compound  space group  method  remark  total magnetic moment per atom [μB/atom]
NaYSn  P63/mmc  DFT-r2SCAN  -  0.0
CaLa7Ta7SeO32  P1  r2SCANh  -  0.0
AgCuSnTe3  P21/m  r2SCAN+rVV10  -  0.0
La7YBi7IO32  P1  DFT-r2SCAN  -  0.0
Ta3Hg  P4/nmm  DFT-r2SCAN  -  0.0
LiMnP3O9  P212121  DFT-r2SCAN  the magnetic order is undecided  0.0
Hf12Al4C9  P-3m1  DFT-r2SCAN  -  0.0
TaPd4PtAu2Bi  Amm2  DFT-PBEsol  -  0.0